Calculated properties

When FeCr2Se4(010) (space group C2/m) (5.4 Å thick film) is calculated with r²SCAN, the net moment is 1.03 μB per atom.
We ran HSE on Li2RuSnO6 (space group Pnn2) and found that its net moment is 0.20 μB per atom.
We ran PBEsol+U on the (010) surface of AgCoF4 (space group Cmmm) (7.2 Å film) (remark: not the ground state) and found that its net moment is 0.67 μB per atom.
We ran GGA-PBEsol on the (11-20) surface of NiGeO3 (space group R-3) (9.9 Å film) and found that its net moment is 0.40 μB per atom.